Ca3GaO (Pm-3m), -1.6% biaxial strain in the (001) plane by HSEsol (remark: doubtful: the k-mesh, or the interpolation on it, may be too coarse) → mean atomic volume 20.9 A^3/atom
Al₃PAs₂ (I4̄m2) by GFN1-xTB (tight binding) → mean atomic volume 21.5 A^3/atom
Mg₂TaN₃ (C2/c) by PBEsol → bulk elastic modulus 154 GPa
ordered WNbTe₂.₅Se₁.₅ (Pm) by BEEF-vdW → DOS within ~0.4 eV of EF 0.501 states/eV per atom